Simulation summary

[r2SCAN] Li7MgN3 in R-3m: ion-clamped dielectric constant (r²SCAN) = 4.76
[r2SCAN] lithium tin bromide Li₂SnBr₆ in R3̄: ion-clamped dielectric constant (r²SCAN) = 3.69
[r2SCAN] Cs5(N3)Se2 in I4/mcm: ion-clamped dielectric constant (r²SCAN) = 3.23
[r2SCAN] kyawthuite (BiSbO4) in C2/c: ion-clamped dielectric constant (r²SCAN) = 4.95
[r2SCAN] potassium pentafluoroaluminate (K₂AlF₅) in P4/mmm: ion-clamped dielectric constant (r²SCAN) = 1.81
[r2SCAN] Sr₂ClF₃ in P3̄m1: ion-clamped dielectric constant (r²SCAN) = 2.55
[r2SCAN] ordered HgIn₀.₅Ga₁.₅Te₄ in P4̄: ion-clamped dielectric constant (r²SCAN) = 10.01
[r2SCAN] RbAgC2 in P4/mmm: ion-clamped dielectric constant (r²SCAN) = 3.16
[r2SCAN] Be2(BO3)F·H2O in P1: ion-clamped dielectric constant (r²SCAN) = 2.16
[r2SCAN] BaYCuTe3 in Cmcm: ion-clamped dielectric constant (r²SCAN) = 7.98
[r2SCAN] lanthanum beryllium titanium oxide La₂Be₂TiO₇ in P4̄2₁m: ion-clamped dielectric constant (r²SCAN) = 3.97
[r2SCAN] Mg(HSO₄)₂·2H₂O in P1̄: ion-clamped dielectric constant (r²SCAN) = 2.28